First-principles data

Calculations on the reaction O-H* + HfCl4 → O-HfCl3* + HCl at a full inhibitor layer of trimethoxy(phenyl)silane (bound by SiPh(OMe)3 + H* → SiC8H11O2* + CH4O; 2.5 per nm²), less one molecule per cell, on amorphous HfO<sub>2</sub> with 6.7 OH/nm² (slab cell with a surface area of 1.19 nm²) with rev-vdW-DF2//r2SCAN+rVV10 (remark: not checked against measurements; one patch of a glass that a learned potential made; the reference layer relaxed to a lower form) yield a transition-state level, with the zero of energy at the separated reactants of -0.48 eV, an activation barrier from the adsorbed state of 1.63 eV, an inhibitor-induced shift in transition-state energy (inhibited minus uninhibited surface, each at its best site) of 0.84 eV, a reaction energy from the separated reactants to the adsorbed products of -1.45 eV and a reaction energy including product desorption, relative to the separated reactants of -1.05 eV.
With r2SCAN+rVV10, we obtain for the reaction Ru(tmm)(CO)3 → Ru(tmm)(CO)2* + CO* (Ru(tmm)(CO)3 = tricarbonyl(trimethylenemethane)ruthenium) at a full inhibitor layer of aniline (bound by aniline → C6H6N* + ½ H2; 2.0 per nm²) on clean (0001) facet of Co (slab cell with a surface area of 1.47 nm²) (remark: not checked against measurements; the inhibitors move aside, over an unknown barrier; the top may be a constrained point on the way into the layer) a transition-state level, with the zero of energy at the separated reactants of 0.01 eV and an inhibitor-induced shift in transition-state energy (inhibited minus uninhibited surface, each at its best site) of 2.69 eV.
With PBE0-D3(BJ) on r2SCAN+rVV10 geometries, we obtain for the reaction P=O + H2O → P(OH)-OH of one molecule with one P=O bond in borophosphosilicate glass with a 3:2:14 molar ratio of boron to phosphorus to silicon (model composition Si<sub>28</sub>B<sub>6</sub>P<sub>4</sub>O<sub>75</sub>) (minimum from a search over such bonds) (remark: barely checked against measurements; the glass is a bond-switching model; probably about 0.2 eV too low, to judge by coupled cluster on molecules; a higher saddle may lie on the way) a TS energy (relative to the isolated molecule and bare glass) of 0.48 eV.
With optB88-vdW//r2SCAN+rVV10, we obtain for the reaction RuO4 → RuO3* + O* at a full inhibitor layer of CF3COOH (bound by CF3COOH → C2O2F3* + ½ H2; 6.3 per nm²), less one molecule per cell, on clean (0001) facet of Ru (slab cell with a surface area of 1.57 nm²) (remark: not checked against measurements; the inhibitors move aside, over an unknown barrier; the top may be a constrained point on the way into the layer) a transition-state level, with the zero of energy at the separated reactants of 0.60 eV and an inhibitor-induced shift in transition-state energy (inhibited minus uninhibited surface, each at its best site) of 5.16 eV.
Calculations on the reaction Ru(dmbd)(CO)3 → Ru(CO)3* + dmbd* (Ru(dmbd)(CO)3 = tricarbonyl(2,3-dimethylbutadiene)ruthenium) at a full inhibitor layer of pyridine (bound by pyridine → C5H4N* + ½ H2; 4.7 per nm²) on clean (111) facet of Cu (slab cell with a surface area of 1.48 nm²) with optB88-vdW//r2SCAN+rVV10 (remark: not checked against measurements; a surface atom is drawn up, over an unknown barrier; from a constrained structure, not a true saddle) yield a transition-state level, with the zero of energy at the separated reactants of 2.68 eV and an activation barrier from the adsorbed state of 3.33 eV.
With HSE06-D3(BJ)//r2SCAN+rVV10, we obtain for the reaction Mo(PhEt)2 → Mo(PhEt)* + PhEt (Mo(PhEt)2 = bis(ethylbenzene)molybdenum) at a full inhibitor layer of acetylacetone (enol) (bound by Hacac + NH2* → C5H7O2* + NH3; 3.4 per nm²), less one molecule per cell, on amorphous Si3N4 with 4.3 NH2 and 4.3 NH per nm² (1.16 nm² cell) (remark: not checked against measurements; from a constrained structure, not a true saddle; its edge-sharing tetrahedra may be unusually reactive; one patch of a glass that a learned potential made; the slab has a lower form; the true top may be higher) a transition-state level, with the zero of energy at the separated reactants of 2.68 eV and an inhibitor-induced shift in transition-state energy (inhibited minus uninhibited surface, each at its best site) of 1.98 eV.
Calculations on the reaction Si-H + H2 → Si-H + H2 of one molecule with one Si-H bond in hydrogenated amorphous silicon carbide (SiC:H) with 42% H (modelled as Si40C44H60) (mean over 3 typical bonds) with rev-vdW-DF2 on r2SCAN+rVV10 geometries (remark: barely checked against measurements; the glass is a bond-switching model; probably about 0.2 eV too low, to judge by coupled cluster on molecules) yield a TS energy (relative to the isolated molecule and bare glass) of 2.69 eV and an activation energy relative to the molecule's lowest-energy state next to the bond of 2.52 eV.
Calculations on the reaction O-H* + Ru(tmm)(CO)3 → O-Ru(CO)3(tmm·H)* (Ru(tmm)(CO)3 = tricarbonyl(trimethylenemethane)ruthenium) at a full inhibitor layer of tris(dimethylamino)(methyl)silane (bound by SiMe(NMe2)3 + H* → SiC5H15N2* + C2H7N; 0.7 per nm²) on methylated amorphous SiO2 (a model of SiOCH), with 2.8 Si-CH3 and 1.4 OH per nm² (1.45 nm² cell) with rev-vdW-DF2//r2SCAN+rVV10 (remark: not checked against measurements; one patch of a glass that a learned potential made; the slab may have a lower form) yield a transition-state level, with the zero of energy at the separated reactants of 1.31 eV, an activation barrier from the adsorbed state of 1.81 eV, an inhibitor-induced shift in transition-state energy (inhibited minus uninhibited surface, each at its best site) of 0.85 eV and a reaction energy from the separated reactants to the adsorbed products of 0.45 eV.
With optB88-vdW//r2SCAN+rVV10, we obtain for the reaction [C2H5O]* + MoCl5 → Cl* + [C2H5O]MoCl4 at a full inhibitor layer of ethanol (bound by EtOH + OH* → C2H5O* + H2O; 4.7 per nm²) on amorphous Ta<sub>2</sub>O<sub>5</sub> with 4.7 OH/nm² (slab cell with a surface area of 1.27 nm²) (remark: not checked against measurements; a higher saddle may lie on the way; from a constrained structure, not a true saddle; one patch of a glass that a learned potential made; the products lie above the transition state; the slab has a lower form; the top may be a constrained point on the way into the layer) a transition-state level, with the zero of energy at the separated reactants of -0.53 eV.
With r2SCAN+rVV10, we obtain for the reaction SiH(NMe2)3 → Si(NMe2)3* + H* (SiH(NMe2)3 = tris(dimethylamino)silane) at a full inhibitor layer of (dimethylamino)trimethylsilane (bound by SiMe3(NMe2) → SiC5H14N* + ½ H2; 2.0 per nm²), less one molecule per cell, on clean (110) facet of W (slab cell with a surface area of 1.48 nm²) (remark: not checked against measurements; from a constrained structure, not a true saddle) a transition-state level, with the zero of energy at the separated reactants of -2.74 eV.
Calculations on the reaction MoO2Cl2 → MoO2Cl* + Cl* on bare NiAl(110) (0.92 nm² cell) with RPBE//r2SCAN+rVV10 (remark: r2SCAN+rVV10 missed its lab check on barriers; a higher saddle may lie on the way) yield a transition-state level, with the zero of energy at the separated reactants of -0.70 eV.
Calculations on the reaction Mo(PhEt)2 → Mo(PhEt)* + PhEt (Mo(PhEt)2 = bis(ethylbenzene)molybdenum) on AlN(0001) with 0.75 ML NH<sub>2</sub> + 0.25 ML NH<sub>3</sub> on the surface Al atoms (slab cell with a surface area of 1.00 nm²) with optB88-vdW//r2SCAN+rVV10 (remark: r2SCAN+rVV10 missed its lab check on barriers; a lower path may exist; a structure isn't fully relaxed; from a constrained structure, not a true saddle; the polar slab has an unscreened field) yield a transition-state level, with the zero of energy at the separated reactants of 0.30 eV.